Calculated properties

## amorphous InGaZnO4 (cooled at 270 K/ps), Ga atom (bonded to 5 O; 3.70 Å from the defect) at an O vacancy (charge 0; the missing O was bonded to 1 In and 3 Zn; nearest metals In at 1.4 Å, Zn at 1.7 Å, Zn at 2.1 Å, Zn at 2.4 Å and Ga at 3.7 Å)
LAK on r2SCAN geometries results
remark: such values missed their lab check; a learned potential made the glass
⁷¹Ga QCC (C_Q): -20.7 MHz